When orthorhombic SbSeI (Pnma, #62) is calculated with HSE06+D3, the computed min. direct gap is 2.03 eV, the density is 6.15 g/cm3 and the ΔE vs. competing phases is -48 meV per atom. In experiments on it, the density is 5.88 g/cm³ (298 K, X-ray).
When orthorhombic Li₃NbO₄ (lithium niobium oxide) (Pmn2₁, #31) is calculated with hybrid DFT (HSE06), the computed min. direct gap is 7.09 eV.
We ran hybrid DFT (HSE06) on trigonal SrInPbH (strontium indium lead hydride) (P3m1, #156) and found that its computed min. direct gap is 0.30 eV.
We ran hybrid DFT (HSE06) on orthorhombic ZnGa₂SnP₄ (zinc gallium tin phosphide) (Pmm2, #25) and found that its computed min. direct gap is 1.60 eV and its density is 4.30 g/cm3.